{"formula": "Ga4BP4Sb", "sg": "R3m", "case": "under 9 GPa pressure", "xc": "DFT-HSE06", "average DOS within approximately ±0.2 eV of the Fermi level [states/eV per atom]": 0.089}
{"formula": "Cu2ScMg", "sg": "Fm-3m", "case": "ε_biax = +1% in the (111) plane", "xc": "DFT-HSE06", "average DOS within approximately ±0.2 eV of the Fermi level [states/eV per atom]": 0.572, "average Fermi velocity [10⁵ m/s]": 5.965, "E_strain [meV atom⁻¹]": 1.735, "average of the two in-plane principal stresses (tension taken as positive) [GPa]": 1.534}